Computed values

At the r²SCAN level, Ga substituting for Sn (site 3 of 3) in SrSn5Te6 [C2/m] (1 in 15) (remark: doubtful: the cells may differ in a second way, such as a distortion that only some of them made, so their differences needn't come from the stated change) shows a length of lattice vector a of 7.942 Å, a unit cell dimension b of 13.56 Å, a length of lattice vector c of 7.887 Å and a change in average atomic volume of -0.661 %.